We ran DFT (r2SCAN) on N-vacancy defect near the interface between Al2O3 and Al0.25Ga0.75N(0001) (6.1 Å into the Al0.25Ga0.75N from interface 2, the N face, (000-1), of Al0.25Ga0.75N against Al2O3, total charge +2, reaction: H in the N vacancy → the vacancy + H on a nearby anion) (remark: one path at one site in one model; the products have a lower arrangement; only H's modes are counted; not checked against measurements) and found that its ZPE(TS) − ZPE(initial state), H isotope is 0.007 eV, its ZPE(TS) − ZPE(initial state), D isotope is 0.005 eV, its zero-point energy correction to the reverse barrier for hydrogen is -0.152 eV, its zero-point contribution to the barrier of the back reaction with deuterium is -0.108 eV, its zero-point energy contribution to ΔE of reaction, with hydrogen is 0.159 eV and its ZPE correction to ΔE_rxn with D in place of H is 0.112 eV.
When regular O site near the interface between amorphous InGaZn4O7 and amorphous HfO2 on top of it (1.8 Å into the amorphous HfO2 from interface 1, total charge +1, reaction: O-H → H on another O, sought towards the channel's middle) is calculated with DFT (r2SCAN) (remark: one path at one site in one model; only H's modes are counted, with one too many at the saddle; not checked against measurements), the ZPE(TS) − ZPE(initial state), H isotope is -0.036 eV, the ZPE(TS) − ZPE(initial state), D isotope is -0.026 eV, the zero-point energy correction to the reverse barrier for hydrogen is -0.029 eV, the zero-point contribution to the barrier of the back reaction with deuterium is -0.021 eV, the zero-point energy contribution to ΔE of reaction, with hydrogen is -0.007 eV and the ZPE correction to ΔE_rxn with D in place of H is -0.005 eV.
When an N vacancy near the interface of Si3N4 on the polar faces of GaN (6.0 Å into the GaN from interface 2, the N face, (000-1), of GaN against Si3N4, total charge +2, reaction: H in the N vacancy → the vacancy + H on a nearby anion) is calculated with DFT (r2SCAN) (remark: one path at one site in one model; the products have a lower arrangement; only H's modes are counted; not checked against measurements), the ZPE(TS) − ZPE(initial state), H isotope is 0.017 eV, the ZPE(TS) − ZPE(initial state), D isotope is 0.012 eV, the zero-point energy correction to the reverse barrier for hydrogen is -0.154 eV, the zero-point contribution to the barrier of the back reaction with deuterium is -0.109 eV, the zero-point energy contribution to ΔE of reaction, with hydrogen is 0.171 eV and the ZPE correction to ΔE_rxn with D in place of H is 0.121 eV.
When O vacancy in the vicinity of the a-InGa3Zn2O8/a-HfO2 interface (1.0 Å into the amorphous HfO2 from interface 1, total charge +2, reaction: H in the O vacancy + H on a nearby anion → the vacancy + H2) is calculated with DFT (r2SCAN) (remark: one path at one site in one model; the H2 is bound to the site; the reactants have a lower arrangement; only H's modes are counted, with one too many at the saddle; not checked against measurements), the ZPE(TS) − ZPE(initial state), H isotope is -0.103 eV, the ZPE(TS) − ZPE(initial state), D isotope is -0.073 eV, the zero-point energy correction to the reverse barrier for hydrogen is -0.032 eV, the zero-point contribution to the barrier of the back reaction with deuterium is -0.023 eV, the zero-point energy contribution to ΔE of reaction, with hydrogen is -0.071 eV and the ZPE correction to ΔE_rxn with D in place of H is -0.050 eV.
We ran DFT (r2SCAN) on oxygen vacancy (V_O) close to the interface between amorphous SiO2 and amorphous InGaZnO4 (model 2) (5.4 Å into the amorphous SiO2 from interface 1, total charge 0, reaction: Si-Si + H2O → Si-OH + H-Si) (remark: one path at one site in one model; may include a change elsewhere in the stack; only H's modes are counted; not checked against measurements) and found that its ZPE(TS) − ZPE(initial state), H isotope is -0.158 eV, its ZPE(TS) − ZPE(initial state), D isotope is -0.112 eV, its zero-point energy correction to the reverse barrier for hydrogen is -0.102 eV, its zero-point contribution to the barrier of the back reaction with deuterium is -0.072 eV, its zero-point energy contribution to ΔE of reaction, with hydrogen is -0.056 eV and its ZPE correction to ΔE_rxn with D in place of H is -0.040 eV.
We ran DFT (r2SCAN) on a regular O atom near the interface of amorphous Al2O3 on amorphous InGaZnO4 (6.4 Å into the amorphous InGaZnO4 from interface 1, total charge +1, reaction: among the atoms of O-H, a step that breaks In-O, Zn-O and O-H and forms Zn-O and O-H) (remark: one path at one site in one model; a more direct path may be much lower; only H's modes are counted, with one too many at the saddle; not checked against measurements) and found that its ZPE(TS) − ZPE(initial state), H isotope is -0.057 eV, its ZPE(TS) − ZPE(initial state), D isotope is -0.040 eV, its zero-point energy correction to the reverse barrier for hydrogen is -0.055 eV, its zero-point contribution to the barrier of the back reaction with deuterium is -0.039 eV, its zero-point energy contribution to ΔE of reaction, with hydrogen is -0.002 eV and its ZPE correction to ΔE_rxn with D in place of H is -0.002 eV.
When a Si dangling bond (backed by three C) near the interface of SiO2 on the polar faces of 4H-SiC (0.8 Å into the 4H-SiC from interface 1, the Si face, (0001), of 4H-SiC against SiO2, total charge 0, reaction: Si• + HF → Si-F + H) is calculated with DFT (r2SCAN) (remark: one path at one site in one model; the released atom ends up bonded, not free; more than one step, with one saddle converged; only H's modes are counted; not checked against measurements), the ZPE(TS) − ZPE(initial state), H isotope is -0.198 eV, the ZPE(TS) − ZPE(initial state), D isotope is -0.140 eV, the zero-point energy correction to the reverse barrier for hydrogen is -0.134 eV, the zero-point contribution to the barrier of the back reaction with deuterium is -0.095 eV, the zero-point energy contribution to ΔE of reaction, with hydrogen is -0.064 eV and the ZPE correction to ΔE_rxn with D in place of H is -0.045 eV.
When an Si2=N• dangling bond near the Si4O5N2/Si(001) interface (4.6 Å into the amorphous Si4O5N2 from interface 2, total charge 0, reaction: N• + H2 → N-H + H) is calculated with DFT (r2SCAN) (remark: one path at one site in one model; only H's modes are counted; not checked against measurements), the ZPE(TS) − ZPE(initial state), H isotope is -0.091 eV, the ZPE(TS) − ZPE(initial state), D isotope is -0.064 eV, the zero-point energy correction to the reverse barrier for hydrogen is -0.035 eV, the zero-point contribution to the barrier of the back reaction with deuterium is -0.025 eV, the zero-point energy contribution to ΔE of reaction, with hydrogen is -0.056 eV and the ZPE correction to ΔE_rxn with D in place of H is -0.039 eV.
When an O vacancy near the interface of Hf0.5Zr0.5O2/SiO2 on Si(001) (0.9 Å into the amorphous SiO2 from interface 2, the first interface of SiO2 with Hf0.5Zr0.5O2, total charge +1, reaction: H in the O vacancy → the vacancy + H on a nearby anion) is calculated with DFT (r2SCAN) (remark: one path at one site in one model; only H's modes are counted, with one too many at the saddle; not checked against measurements), the ZPE(TS) − ZPE(initial state), H isotope is 0.041 eV, the ZPE(TS) − ZPE(initial state), D isotope is 0.029 eV, the zero-point energy correction to the reverse barrier for hydrogen is -0.027 eV, the zero-point contribution to the barrier of the back reaction with deuterium is -0.019 eV, the zero-point energy contribution to ΔE of reaction, with hydrogen is 0.068 eV and the ZPE correction to ΔE_rxn with D in place of H is 0.048 eV.
We ran DFT (r2SCAN) on O vacancy in the vicinity of the a-SiO2/a-Al2O3 interface (0.9 Å into the amorphous SiO2 from interface 1, total charge 0, reaction: Si-Si + H2 → Si-H + H-Si) (remark: one path at one site in one model; only H's modes are counted; not checked against measurements) and found that its ZPE(TS) − ZPE(initial state), H isotope is 0.069 eV, its ZPE(TS) − ZPE(initial state), D isotope is 0.049 eV, its zero-point energy correction to the reverse barrier for hydrogen is -0.103 eV, its zero-point contribution to the barrier of the back reaction with deuterium is -0.073 eV, its zero-point energy contribution to ΔE of reaction, with hydrogen is 0.172 eV and its ZPE correction to ΔE_rxn with D in place of H is 0.122 eV.
We ran DFT (r2SCAN) on O vacancy in the vicinity of the a-InGaZn4O7/a-Al2O3 interface (0.7 Å into the amorphous Al2O3 from interface 1, total charge +2, reaction: H in the O vacancy + H on a nearby anion → the vacancy + H2) (remark: one path at one site in one model; the reactants have a lower arrangement; only H's modes are counted, with one too many at the saddle; not checked against measurements) and found that its ZPE(TS) − ZPE(initial state), H isotope is -0.008 eV, its ZPE(TS) − ZPE(initial state), D isotope is -0.005 eV, its zero-point energy correction to the reverse barrier for hydrogen is 0.071 eV, its zero-point contribution to the barrier of the back reaction with deuterium is 0.050 eV, its zero-point energy contribution to ΔE of reaction, with hydrogen is -0.078 eV and its ZPE correction to ΔE_rxn with D in place of H is -0.056 eV.
We ran DFT (r2SCAN) on a threefold-coordinated Si atom (O_3≡Si•) near the interface of SiO2 on Si(001) (model 2) (2.6 Å into the amorphous SiO2 from interface 1, total charge 0, reaction: Si-H + HF → Si-F + H2) (remark: one path at one site in one model; only H's modes are counted; not checked against measurements) and found that its ZPE(TS) − ZPE(initial state), H isotope is -0.125 eV, its ZPE(TS) − ZPE(initial state), D isotope is -0.088 eV, its zero-point energy correction to the reverse barrier for hydrogen is 0.056 eV, its zero-point contribution to the barrier of the back reaction with deuterium is 0.040 eV, its zero-point energy contribution to ΔE of reaction, with hydrogen is -0.181 eV and its ZPE correction to ΔE_rxn with D in place of H is -0.128 eV.
When regular Ga–O bond near the interface between amorphous InGa3Zn2O8 and amorphous Al2O3 on top of it (0.9 Å into the amorphous InGa3Zn2O8 from interface 2, total charge 0, reaction: Ga-O + H2 → Ga-H + H-O) is calculated with DFT (r2SCAN) (remark: one path at one site in one model; only H's modes are counted; not checked against measurements), the ZPE(TS) − ZPE(initial state), H isotope is -0.005 eV, the ZPE(TS) − ZPE(initial state), D isotope is -0.004 eV, the zero-point energy correction to the reverse barrier for hydrogen is -0.106 eV, the zero-point contribution to the barrier of the back reaction with deuterium is -0.075 eV, the zero-point energy contribution to ΔE of reaction, with hydrogen is 0.101 eV and the ZPE correction to ΔE_rxn with D in place of H is 0.071 eV.
We ran DFT (r2SCAN) on a Ga dangling bond back-bonded to three N atoms near the interface of SiO2 on the polar faces of GaN (0.7 Å into the GaN from interface 1, the Ga face, (0001), of GaN against SiO2, total charge 0, reaction: Ga-H + H′2 → Ga-H′ + HH′) (remark: one path at one site in one model; an end point may not be fully relaxed; more than one step, with one saddle converged; the path dips below its end; only H's modes are counted, with one too many at the saddle; not checked against measurements) and found that its ZPE(TS) − ZPE(initial state), H isotope is -0.031 eV, its ZPE(TS) − ZPE(initial state), D isotope is -0.022 eV, its zero-point energy correction to the reverse barrier for hydrogen is 0.034 eV, its zero-point contribution to the barrier of the back reaction with deuterium is 0.024 eV, its zero-point energy contribution to ΔE of reaction, with hydrogen is -0.064 eV and its ZPE correction to ΔE_rxn with D in place of H is -0.046 eV.
We ran DFT (r2SCAN) on a near-interface N dangling bond with three Ga back bonds for SiO2 on polar-oriented Al0.25Ga0.75N (0.9 Å into the Al0.25Ga0.75N from interface 2, the N face, (000-1), of Al0.25Ga0.75N against SiO2, total charge +1, reaction: N-H + H on an anion → bare N + H2) (remark: one path at one site in one model; a lower spin state wasn't relaxed; only H's modes are counted; not checked against measurements) and found that its ZPE(TS) − ZPE(initial state), H isotope is -0.312 eV, its ZPE(TS) − ZPE(initial state), D isotope is -0.221 eV, its zero-point energy correction to the reverse barrier for hydrogen is -0.025 eV, its zero-point contribution to the barrier of the back reaction with deuterium is -0.018 eV, its zero-point energy contribution to ΔE of reaction, with hydrogen is -0.287 eV and its ZPE correction to ΔE_rxn with D in place of H is -0.203 eV.
When silicon dangling bond with two Si neighbors and one O neighbor, near the interface between Si(001) and Al2O3 (0.6 Å into the Si from interface 1, the upper (001) face of Si against Al2O3, total charge 0, reaction: Si• + H2O → Si-OH + H) is calculated with DFT (r2SCAN) (remark: one path at one site in one model; the released atom ends up bonded, not free; an end point may not be fully relaxed; more than one step, with one saddle converged; the path dips below its start; only H's modes are counted; not checked against measurements), the ZPE(TS) − ZPE(initial state), H isotope is -0.223 eV, the ZPE(TS) − ZPE(initial state), D isotope is -0.158 eV, the zero-point energy correction to the reverse barrier for hydrogen is -0.087 eV, the zero-point contribution to the barrier of the back reaction with deuterium is -0.061 eV, the zero-point energy contribution to ΔE of reaction, with hydrogen is -0.137 eV and the ZPE correction to ΔE_rxn with D in place of H is -0.097 eV.
We ran DFT (r2SCAN) on an N dangling bond (backed by two Si) near the interface of nitrided SiO2 on Si0.75Ge0.25(110) strained to Si (0.3 Å into the amorphous SiO2 from interface 2, total charge 0, reaction: N-H → bare N + H in a nearby bond) (remark: one path at one site in one model; the bonds that change differ from those named; only H's modes are counted; not checked against measurements) and found that its ZPE(TS) − ZPE(initial state), H isotope is -0.170 eV, its ZPE(TS) − ZPE(initial state), D isotope is -0.120 eV, its zero-point energy correction to the reverse barrier for hydrogen is -0.082 eV, its zero-point contribution to the barrier of the back reaction with deuterium is -0.058 eV, its zero-point energy contribution to ΔE of reaction, with hydrogen is -0.088 eV and its ZPE correction to ΔE_rxn with D in place of H is -0.062 eV.
When silicon dangling bond with two Si neighbors and one O neighbor, near the interface between Si(001) and HfSiO4 (0.6 Å into the Si from interface 2, the lower (001) face of Si against HfSiO4, total charge 0, reaction: Si• + H2O → Si-OH + H) is calculated with DFT (r2SCAN) (remark: one path at one site in one model; the bonds that change differ from those named; the released atom ends up bonded, not free; the products have a lower arrangement; only H's modes are counted; not checked against measurements), the ZPE(TS) − ZPE(initial state), H isotope is -0.163 eV, the ZPE(TS) − ZPE(initial state), D isotope is -0.116 eV, the zero-point energy correction to the reverse barrier for hydrogen is -0.078 eV, the zero-point contribution to the barrier of the back reaction with deuterium is -0.056 eV, the zero-point energy contribution to ΔE of reaction, with hydrogen is -0.085 eV and the ZPE correction to ΔE_rxn with D in place of H is -0.060 eV.
When an N dangling bond (backed by two Si) near the interface of Si2N2O on Si(001) (4.7 Å into the amorphous Si2N2O from interface 2, total charge +1, reaction: N-H + H on an anion → bare N + H2) is calculated with DFT (r2SCAN) (remark: one path at one site in one model; more than one step, with one saddle converged; only H's modes are counted; not checked against measurements), the ZPE(TS) − ZPE(initial state), H isotope is -0.343 eV, the ZPE(TS) − ZPE(initial state), D isotope is -0.242 eV, the zero-point energy correction to the reverse barrier for hydrogen is -0.155 eV, the zero-point contribution to the barrier of the back reaction with deuterium is -0.110 eV, the zero-point energy contribution to ΔE of reaction, with hydrogen is -0.188 eV and the ZPE correction to ΔE_rxn with D in place of H is -0.133 eV.
When regular Hf–O bond near the interface between amorphous InGaZnO4 and amorphous HfO2 on top of it (1.5 Å into the amorphous HfO2 from interface 2, total charge 0, reaction: Hf-O + H2 → Hf-H + H-O) is calculated with DFT (r2SCAN) (remark: one path at one site in one model; more than one step, with one saddle converged; only H's modes are counted, with one too many at the saddle; not checked against measurements), the ZPE(TS) − ZPE(initial state), H isotope is 0.027 eV, the ZPE(TS) − ZPE(initial state), D isotope is 0.019 eV, the zero-point energy correction to the reverse barrier for hydrogen is -0.075 eV, the zero-point contribution to the barrier of the back reaction with deuterium is -0.053 eV, the zero-point energy contribution to ΔE of reaction, with hydrogen is 0.102 eV and the ZPE correction to ΔE_rxn with D in place of H is 0.072 eV.
When germanium dangling bond with two Ge neighbors and one O neighbor, near the interface between Ge(001) and GeO2 (0.9 Å into the Ge from interface 1, total charge 0, reaction: Ge• + H2 → Ge-H + H) is calculated with DFT (r2SCAN) (remark: one path at one site in one model; the released atom ends up bonded, not free; only H's modes are counted; not checked against measurements), the ZPE(TS) − ZPE(initial state), H isotope is -0.158 eV, the ZPE(TS) − ZPE(initial state), D isotope is -0.112 eV, the zero-point energy correction to the reverse barrier for hydrogen is -0.160 eV, the zero-point contribution to the barrier of the back reaction with deuterium is -0.113 eV, the zero-point energy contribution to ΔE of reaction, with hydrogen is 0.002 eV and the ZPE correction to ΔE_rxn with D in place of H is 0.001 eV.
We ran DFT (r2SCAN) on an O vacancy near the interface of monoclinic HfO2(001) on amorphous SiO2 (5.9 Å into the monoclinic HfO2 from interface 1, total charge +2, reaction: H in the O vacancy + H on a nearby anion → the vacancy + H2) (remark: one path at one site in one model; the reactants have a lower arrangement; only H's modes are counted, with one too many at the saddle; not checked against measurements) and found that its ZPE(TS) − ZPE(initial state), H isotope is -0.082 eV, its ZPE(TS) − ZPE(initial state), D isotope is -0.058 eV, its zero-point energy correction to the reverse barrier for hydrogen is -0.042 eV, its zero-point contribution to the barrier of the back reaction with deuterium is -0.030 eV, its zero-point energy contribution to ΔE of reaction, with hydrogen is -0.040 eV and its ZPE correction to ΔE_rxn with D in place of H is -0.028 eV.
When a near-interface Si dangling-bond defect (two Ge neighbors, one Si neighbor) in HfO2/SiO2/strained Si0.75Ge0.25(001) (lattice-matched in plane to Si) (0.6 Å into the Si0.75Ge0.25 from interface 4, the lower (001) face of Si0.75Ge0.25 against SiO2, total charge 0, reaction: Si-H + NH3 → Si-NH2 + H2) is calculated with DFT (r2SCAN) (remark: one path at one site in one model; the bonds that change differ from those named; an end point may not be fully relaxed; more than one step, with one saddle converged; the path dips below its end; only H's modes are counted, with one too many at the saddle; not checked against measurements), the ZPE(TS) − ZPE(initial state), H isotope is -0.050 eV, the ZPE(TS) − ZPE(initial state), D isotope is -0.036 eV, the zero-point energy correction to the reverse barrier for hydrogen is 0.095 eV, the zero-point contribution to the barrier of the back reaction with deuterium is 0.067 eV, the zero-point energy contribution to ΔE of reaction, with hydrogen is -0.145 eV and the ZPE correction to ΔE_rxn with D in place of H is -0.103 eV.
We ran DFT (r2SCAN) on regular Zn–O bond near the interface between amorphous In3GaZn2O8 and amorphous HfO2 on top of it (0.4 Å into the amorphous HfO2 from interface 2, total charge 0, reaction: Zn-O + H2 → Zn-H + H-O) (remark: one path at one site in one model; the bonds that change differ from those named; only H's modes are counted; not checked against measurements) and found that its ZPE(TS) − ZPE(initial state), H isotope is -0.068 eV, its ZPE(TS) − ZPE(initial state), D isotope is -0.048 eV, its zero-point energy correction to the reverse barrier for hydrogen is -0.136 eV, its zero-point contribution to the barrier of the back reaction with deuterium is -0.096 eV, its zero-point energy contribution to ΔE of reaction, with hydrogen is 0.068 eV and its ZPE correction to ΔE_rxn with D in place of H is 0.048 eV.